Compound, Symmetry, System, Functional, Length of the defect's C-O bond [angstrom]
HfZrO4, Pc, "C on O's site next to La on Zr's site, polar orthorhombic phase, Hf and Zr in alternate (001) planes, charge 0, at a 3-fold site of O, C1 symmetry", PBEsol at r²SCAN's lattice, 1.427